Computed values

When orthorhombic W2Mo(001) surface (Fmmm) (d_slab = 13.4 Å) is calculated with PBE, the electronic density of states near the Fermi level (within about 0.2 eV) is 0.625 states/eV per atom.

When a (001)-oriented film of ZrPt (approx. thickness 8 Å, Al instead of the outermost Pt) is calculated with LDA, the electronic density of states near the Fermi level (within about 0.2 eV) is 0.947 states/eV per atom.

We ran PBEsol on tetragonal LaFe2Ge2(101) surface (I4/mmm) (d_slab = 3.8 Å) (remark: doubtful) and found that its electronic density of states near the Fermi level (within about 0.2 eV) is 1.234 states/eV per atom.

We ran PBE on tetragonal Be3Ni (I4/mmm) and found that its electronic density of states near the Fermi level (within about 0.2 eV) is 0.249 states/eV per atom and its average band velocity magnitude at E_F is 6.765 10⁵ m/s.